Computed values

- monoclinic FrH<sub>2</sub> [C2/m, monoclinic]: r²SCAN+rVV10 electron DOS mass m<sub>de</sub> 2.2 mₑ, conduction-band effective DOS at 300 K 8e+19 cm^-3, energy offset of the second conduction band from the first 1.19 eV, effective mass (holes) 1.2 mₑ, m<sub>h</sub>* (DOS) 2.3 mₑ, hole effective density of states (Nv) at 300 K 8.5e+19 cm^-3
- orthorhombic HfSnTe3 [Pnma]: r²SCAN+rVV10 electron DOS mass m<sub>de</sub> 2.3 mₑ, conduction-band effective DOS at 300 K 8.8e+19 cm^-3, energy offset of the second conduction band from the first 0.00 eV, effective mass (holes) 0.98 mₑ, m<sub>h</sub>* (DOS) 1.4 mₑ, hole effective density of states (Nv) at 300 K 4.4e+19 cm^-3
- brüggenite (Ca(IO<sub>3</sub>)<sub>2</sub>·H<sub>2</sub>O): r2SCAN electron DOS mass m<sub>de</sub> 5.0 mₑ, conduction-band effective DOS at 300 K 2.8e+20 cm^-3, energy offset of the second conduction band from the first 0.00 eV, effective mass (holes) 2.8 mₑ, m<sub>h</sub>* (DOS) 5.8 mₑ, hole effective density of states (Nv) at 300 K 3.5e+20 cm^-3
- monoclinic UNpBr<sub>6</sub> [C2/m, monoclinic]: r²SCAN+rVV10 electron DOS mass m<sub>de</sub> 24 mₑ, conduction-band effective DOS at 300 K 3e+21 cm^-3, gap to the next-higher conduction band in the same spin channel 0.05 eV, m<sub>h</sub>* (DOS) 28 mₑ, hole effective density of states (Nv) at 300 K 3.6e+21 cm^-3, energy separation to the next valence band of the same spin 0.01 eV
- rhombohedral Ca<sub>2</sub>AuP [R3m, rhombohedral]: r²SCAN+rVV10 electron DOS mass m<sub>de</sub> 1.8 mₑ, conduction-band effective DOS at 300 K 6.1e+19 cm^-3, energy offset of the second conduction band from the first 1.85 eV, effective mass (holes) 1.6 mₑ, m<sub>h</sub>* (DOS) 5.2 mₑ, hole effective density of states (Nv) at 300 K 3e+20 cm^-3
- monoclinic Mg<sub>2</sub>Si<sub>2</sub>AsP<sub>3</sub> [C2, monoclinic]: r2SCAN electron DOS mass m<sub>de</sub> 0.35 mₑ, conduction-band effective DOS at 300 K 5.3e+18 cm^-3, energy offset of the second conduction band from the first 1.14 eV, effective mass (holes) 0.51 mₑ, m<sub>h</sub>* (DOS) 0.49 mₑ, hole effective density of states (Nv) at 300 K 8.7e+18 cm^-3
- tetragonal TcAlGe [I4mm, tetragonal]: r2SCAN electron DOS mass m<sub>de</sub> 1.2 mₑ, conduction-band effective DOS at 300 K 3.5e+19 cm^-3, energy offset of the second conduction band from the first 1.83 eV, effective mass (holes) 0.56 mₑ, m<sub>h</sub>* (DOS) 1.7 mₑ, hole effective density of states (Nv) at 300 K 5.4e+19 cm^-3
- wurtzite ZnPo: r²SCAN+rVV10 electron DOS mass m<sub>de</sub> 0.019 mₑ, conduction-band effective DOS at 300 K 6.4e+16 cm^-3, energy offset of the second conduction band from the first 0.91 eV, effective mass (holes) 0.67 mₑ, m<sub>h</sub>* (DOS) 1.0 mₑ, hole effective density of states (Nv) at 300 K 2.6e+19 cm^-3
- tetragonal Zn<sub>2</sub>SnSe<sub>4</sub> [I-42m, tetragonal]: r²SCAN+rVV10 electron DOS mass m<sub>de</sub> 0.19 mₑ, conduction-band effective DOS at 300 K 2e+18 cm^-3, energy offset of the second conduction band from the first 1.34 eV, effective mass (holes) 0.75 mₑ, m<sub>h</sub>* (DOS) 1.5 mₑ, hole effective density of states (Nv) at 300 K 4.7e+19 cm^-3
- MnWN2 [Pbcm]: r2SCAN electron DOS mass m<sub>de</sub> 1.4 mₑ, conduction-band effective DOS at 300 K 4.4e+19 cm^-3, gap to the next-higher conduction band in the same spin channel 0.00 eV, effective mass (holes) 1.4 mₑ, m<sub>h</sub>* (DOS) 1.4 mₑ, hole effective density of states (Nv) at 300 K 4e+19 cm^-3
- monoclinic Li<sub>2</sub>CuBr<sub>4</sub> [C2/m, monoclinic]: r2SCAN electron DOS mass m<sub>de</sub> 7.9 mₑ, conduction-band effective DOS at 300 K 5.5e+20 cm^-3, gap to the next-higher conduction band in the same spin channel 3.87 eV, effective mass (holes) 2.8 mₑ, m<sub>h</sub>* (DOS) 2.9 mₑ, hole effective density of states (Nv) at 300 K 1.2e+20 cm^-3
- triclinic CsIn<sub>2</sub>PuI<sub>6</sub> [P1, triclinic]: r²SCAN+rVV10 electron DOS mass m<sub>de</sub> 13 mₑ, conduction-band effective DOS at 300 K 1.2e+21 cm^-3, gap to the next-higher conduction band in the same spin channel 0.07 eV, effective mass (holes) 0.78 mₑ, m<sub>h</sub>* (DOS) 0.86 mₑ, hole effective density of states (Nv) at 300 K 2e+19 cm^-3